DFT results

We ran PBEsol+SOC on rhombohedral elemental antimony (biaxial ε$_{∥}$ = +0.5%, (11$\bar{2}$0) plane) and found that its strain energy is 0.368 meV per atom and its average in-plane stress (tensile positive) is 0.409 GPa.
We ran N12 on orthorhombic intermetallic V$_{3}$CuAg (Cmcm, #63) and found that its DOS near E$_{F}$ (about ±0.4 eV) is 0.875 states/eV per atom and its alloy formation enthalpy from the I4/mmm parent compounds V$_{3}$Ag$_{2}$ and V$_{3}$Cu$_{2}$ is 50.38 meV per atom.
We ran DFT (r2SCAN) on tetragonal gold monofluoride (AuF) (I4$_{1}$/amd, #141) (remark: doubtful) and found that its average nearest-neighbor distance is 2.072 Å, its lattice parameter c is 7.219 Å and its mean F-site bond distance (CN = 2) is 2.072 Å.
As measured, PbF2 (CaF2 type, Fm-3m) has a band gap of 5.0 eV (approximate). When alpha-PbF2 (Pnma) is calculated with hybrid DFT (HSE06), the computed lowest direct bandgap is 5.833 eV.
When Sc2In2AlN5 (R-3m) is calculated with hybrid DFT (HSE06), the computed energy gap is 2.60 eV.
When orthorhombic intermetallic TaPt$_{2}$ (Cmcm, #63) is calculated with DFT (PBEsol), the formation energy is -0.76 eV atom⁻¹.
When ZrTaWMo (Pm) is calculated with DFT (PBEsol), the DOS near E$_{F}$ (about ±0.2 eV) is 1.011 states/eV per atom, the avg. Fermi velocity v$_{F}$ is 4.341 10⁵ m/s, the G$_{VRH}$ is 59.18 GPa, the VRH Young's modulus is 161.8 GPa, the orientationally averaged unscreened plasma frequency is 6.390 eV and the directionally averaged resistivity–mean free path product is 6.920 10⁻¹⁶ Ω m².
We ran hybrid DFT (HSE06) on CdHfO3 (R-3) and found that its a-axis length is 5.519 Å, its lattice parameter c is 14.99 Å, its mass per unit volume is 8.537 g/cm^3, its average nearest-neighbor distance is 2.084 Å, its minimum first-shell distance around Hf is 2.043 Å and its first-shell Hf bond distance (max.) is 2.148 Å.
When trigonal Rb$_{4}$Se$_{3}$S (P3m1, #156) is calculated with DFT (PBEsol) (remark: doubtful), the static ε$_{r}$ is 7.3.
When monoclinic cobalt tin silicide (CoSnSi) (P2$_{1}$/m, #11) is calculated with DFT (PBEsol) (remark: without LO-TO splitting), the highest optical phonon frequency at Γ is 419 cm⁻¹.
When orthorhombic Zn$_{2}$Pt$_{2}$IrNiTa$_{2}$ (C222, #21) (biaxial ε$_{∥}$ = -0.8%, (001) plane) is calculated with DFT (r2SCAN), the a-axis length is 5.579 Å, the lattice constant b is 7.331 Å, the lattice parameter c is 5.673 Å, the mass per unit volume is 16.23 g/cm^3, the average nearest-neighbor distance is 2.688 Å and the minimum first-shell distance around Pt is 2.677 Å.
When CuAu-ordered copper aluminum selenide (P$\bar{4}$m2, #115) (uniaxial strain ∥ [110]: -1.6%) is calculated with PET-MAD-S 1.6+D3(BJ) (machine-learned potential), the strain energy is 0.755 meV per atom and the axial stress under uniaxial loading (tensile positive) is -0.696 GPa.
When monoclinic intermetallic BaCaNi (P2$_{1}$/m, #11) is calculated with DFT (r2SCAN), the formation energy is -0.01 eV atom⁻¹.
As measured, unstrained GaSe (layered) has a band gap of 2.05 eV. We ran HSEsol on gamma′-gallium monoselenide (R$\bar{3}$m, #166) (biaxial ε$_{∥}$ = -3%, (0001) plane) and found that its computed energy gap is 2.25 eV.
When BaCu2B2 (I4/mmm) is calculated with DFT (PBEsol), the product of resistivity and electron mean free path in the ab plane is 10.77 10⁻¹⁶ Ω m², the ρ$_{0λ}$ along c is 17.86 10⁻¹⁶ Ω m², the Hill-averaged Poisson ratio is 0.280, the longitudinal wave speed c$_{L}$ in a polycrystal is 4.634 km/s, the transverse elastic wave velocity in the polycrystal is 2.562 km/s and the Debye characteristic temperature from elastic data is 339.4 K.
When Li4CaAs2 (R-3m) is calculated with DFT (r2SCAN), the formation energy is -1.01 eV atom⁻¹.
We ran DFT (PBEsol) on BaCdGe (P63/mmc) (on the lattice of BaAuGe) and found that its computed energy gap is 0.00 eV.
We ran EAM (force field) on orthorhombic intermetallic TaMo$_{7}$ (Cmmm, #65) and found that its G$_{VRH}$ is 116.5 GPa, its VRH Young's modulus is 303.8 GPa, its Hill-averaged Poisson ratio is 0.304, its longitudinal wave speed c$_{L}$ in a polycrystal is 6.086 km/s, its transverse elastic wave velocity in the polycrystal is 3.231 km/s and its Debye characteristic temperature from elastic data is 427.9 K.
We ran hybrid DFT (HSE06) on tetragonal Sb$_{4}$GaNAs$_{4}$ (I$\bar{4}$, #82) and found that its formation energy is 0.26 eV atom⁻¹.
We ran hybrid DFT (HSE06) on orthorhombic cobalt phosphosulphide (CoPS) (Pmn2$_{1}$, #31) (uniaxial strain ∥ [100]: +1%) and found that its volume per atom is 13.4 Å³ per atom.
We ran DFT-LDA on monoclinic Ag$_{3}$C$_{3}$N$_{3}$TeS$_{2}$ (Cm, #8) and found that its formation energy is 0.31 eV atom⁻¹.
When KCP (Cc) is calculated with DFT-LDA, the G$_{VRH}$ is 5.38 GPa, the VRH Young's modulus is 13.90 GPa, the Hill-averaged Poisson ratio is 0.292, the longitudinal wave speed c$_{L}$ in a polycrystal is 3.208 km/s, the transverse elastic wave velocity in the polycrystal is 1.738 km/s and the Debye characteristic temperature from elastic data is 196.1 K.
When δ-Al$_{3}$Pd$_{2}$ (P$\bar{3}$m1, #164) (biaxial ε$_{∥}$ = -1%, (11$\bar{2}$0) plane) is calculated with PET-OMat-S (machine-learned potential), the lowest optical phonon frequency at Γ (imaginary shown as negative) is 136.4 cm⁻¹.
When trigonal cadmium mercury sulfide (CdHgS$_{2}$) (P3m1, #156) (4/4 superlattice) is calculated with Stillinger-Weber (force field), the volume per atom is 25.0 Å³ per atom.